First-principles data

compound & space group & functional & result \\
\hline
hexagonal ordered W₀.₇₅Mo₀.₂₅S₂ & No. 187 & r2SCAN+rVV10 & bulk modulus 60 GPa \\
tetragonal GaBP₂ & No. 122 & HSE06 & calculated band gap 1.66 eV \\
orthorhombic perovskite CaHfO₃ & - & r2SCAN & mean atomic volume 12.7 Å3/atom \\
Ca3Pd3Al & Cmcm & r2SCAN & bulk modulus 61 GPa \\